BN (space group F-43m), Cr on B's site, charge +1, spin 1, about Td symmetry, nucleus: Cr with 4 N at 1.77 Å, part of the defect and with the most spin | r2SCAN on HSE06 geometries (remark: not checked against measurements) | quadrupole coupling eQVzz/h of ⁵³Cr 0.00 MHz
amorphous In-Zn mixed oxide with a molar In-to-Zn ratio of 5:1, O atom (bonded to 3 In; 3.28 Å from the defect) at an O vacancy (charge +2; the missing O was bonded to 3 In and 1 Zn; nearest metals In at 2.2 Å, In at 2.3 Å, Zn at 2.7 Å, In at 2.7 Å and In at 3.4 Å) | r²SCAN (remark: not checked against measurements; a learned potential made the glass; without the cell's charged background, about 0.2 eV higher per unit of positive charge; with the core hole its sign may differ) | initial-state O 1s binding-energy shift (relative to its element's mean in the defect-free film) -0.19 eV | initial-state O 1s binding-energy shift (relative to the same atom without the defect) 0.04 eV
one Cd atom on free-standing pristine monolayer 1T-HfS2 | RPBE on r2SCAN+rVV10 geometries (remark: not checked against measurements; may not be converged) | barrier to pass through the sheet from where it lands 5.01 eV
gaseous W(C2Me2)(CO)5, name: (2-butyne)pentacarbonyltungsten | ωB97M-V//ωB97X-D3(BJ) | C 2p share of the extra electron's orbital in the fragmented anion 50 % | O 2p share of the extra electron's orbital in the fragmented anion 21 % | W 5d share of the extra electron's orbital in the fragmented anion 17 % | share of the extra electron's orbital in the fragmented anion that lies outside the free atoms' occupied shells 7 % | root-mean-square radius of the extra electron's orbital in the fragmented anion 2.3 Å
clean Pt(111) surface, surface Pt atom (bonded to 9 Pt, and to C of the adsorbate; 0.2 Å above the adsorbate-free surface's top heavy atom) beside the adsorbed product of the step AlMe2(OiPr) → AlMe(OiPr)* + Me*, θ = 0.94 nm⁻² | PBEsol ΔSCF on r2SCAN+rVV10 geometries (remark: its lab check passed, but had no case like this; the program warned about the relaxation's electronic state; the product may have lower forms) | core-level Pt 4f7/2 binding energy (from the Fermi level, calibrated to one measured line) 71.37 eV | core-level Pt 4f7/2 binding-energy shift (relative to the substrate's own line) 0.31 eV
clean Cu(110) surface, C atom (in C2H5Zn; bonded to 2 H, C and Zn) of the adsorbed product of the step ZnEt2 → ZnEt* + Et*, θ = 0.93 nm⁻² | r2SCAN ΔSCF on r2SCAN+rVV10 geometries (remark: its lab check passed, but had no case like this; the product may have lower forms) | core-level C 1s binding energy (from the Fermi level, calibrated to one measured line) 282.96 eV
ZnO (P63mc) with P on 1.39% of the Zn sites (5.9×10²⁰ cm⁻³), periodic array of neutral dopants, at the undoped r2SCAN lattice, site symmetry 3m, no spin-orbit coupling | LAK on r2SCAN geometries (remark: not checked against measurements) | dopant scattering potential for electrons (rms matrix element times cell volume, between states 0.40 Å⁻¹ apart and 0.54 eV from the band edge) 160 eV Å³
amorphous In-Ga-Zn oxide (In:Ga:Zn = 2:1:2), O atom (bonded to 3 In and 1 Ga at 1.86 to 2.35 Å), defect-free, quenched sample 5 | LAK on r2SCAN geometries (remark: such values missed their lab check; a learned potential made the glass; the sign means little, as η is near 1) | quadrupole coupling C_Q of ¹⁷O -2.00 MHz
amorphous In-Zn mixed oxide with a molar In-to-Zn ratio of 1:5, O atom (bonded to 2 In and 2 Zn; 2.93 Å from the defect) at an O vacancy (charge 0; the missing O was bonded to 1 In and 3 Zn; nearest metals Zn at 1.3 Å, Zn at 1.5 Å, Zn at 2.1 Å, In at 2.6 Å and In at 3.4 Å) | r²SCAN (remark: not checked against measurements; a learned potential made the glass; includes a lasting rearrangement of the glass; with the core hole its sign may differ) | initial-state O 1s binding-energy shift (relative to its element's mean in the defect-free film) 0.40 eV | initial-state O 1s binding-energy shift (relative to the same atom without the defect) 0.09 eV
substitutional B on the Zr site in amorphous ZrB₂, mean of the per-site values | PBEsol on r2SCAN geometries (remark: not checked against measurements; a learned potential made the glass; some hops don't start from their lowest state; sites were chosen for an easy hop of the host's atom) | barrier to hop into a neighbouring Zr vacancy 0.70 eV
HfZrO4 (space group Pc), La on Zr's site next to Sr on Hf's site, polar orthorhombic phase, Hf and Zr in alternate (001) planes, charge -1, atom: Zr with 8 O at 1.99 to 2.56 Å, 3.8 Å from the defect | HSE06 ΔSCF on r2SCAN geometries (remark: such values missed their lab check, which had only other elements) | core-level Zr 3d binding-energy shift (relative to the perfect crystal) -0.34 eV
InAs(110) surface, no adsorbates or surface termination groups, reaction NH3 → NH2* + H* (dissociative adsorption), lateral cell area of 1.57 nm² | RPBE//r2SCAN+rVV10 (remark: not checked against measurements) | adsorption energy before reaction (negative if bound) -0.61 eV | reaction energy (from the separated reactants to the product) 1.02 eV | reaction energy (from the separated reactants to the product, at the best site found) 0.63 eV
rutile SnO2 (space group P42/mnm), Ga on Sn's site next to Nb on Sn's site, in its lowest form at each charge | HSE06 (remark: not checked against measurements) | lowest principal value of the elastic dipole (positive if it expands the crystal) (charge 0) -11.9 eV | middle principal value of the elastic dipole (positive if it expands the crystal) (charge 0) -10.5 eV | highest principal value of the elastic dipole (positive if it expands the crystal) (charge 0) -4.9 eV
V_N–H pair near the Si₃N₄/Al₀.₂₅Ga₀.₇₅N heterointerface on the polar faces, in the Al₀.₂₅Ga₀.₇₅N layer, 1.4 Å from its metal-polar (0001) boundary with Si₃N₄ (interface 1) | r²SCAN (remark: one site in one model; not checked against measurements) | binding energy (positive if bound) relative to a free H atom (charge 0 before and after) 2.39 eV | binding energy (positive if bound) relative to a free H atom (charge -1 before and after) 1.81 eV | binding energy (positive if bound) relative to a free H atom (Fermi level at the CBM of Al0.25Ga0.75N) 2.39 eV
an extra Cl atom in amorphous W2N, in one cell, at the most stable site, with nearby atoms W 2.54, W 2.56, W 2.63, N 2.79, N 2.82, W 3.00, W 3.13, W 3.17 Å away, without zero-point energy | PBEsol on rescaled r2SCAN geometries (remark: not checked against measurements; the glass itself settled at a site, which makes this unsure; a cell of the glass isn't fully settled; a most stable site has a host atom moved to another place, and a lower one may have been missed; a learned potential made the glass) | solution energy at the most stable site (per atom, from Cl2 gas) -0.36 eV
cubic diamond (C), substitutional Tc impurity (Tc_C), charge 0, spin 1/2, about D2d symmetry, nucleus: C with 4 C at 1.53 to 1.55 Å, 4.38 Å from the atom with the most spin, mean of 4 alike | PBEsol on HSE06 geometries | isotropic ¹³C hyperfine coupling a 1.35 MHz | axial ¹³C hyperfine coupling b (A∥ = a + 2b) 0.23 MHz | net spin on the atom (in its Voronoi cell) 0.000 electrons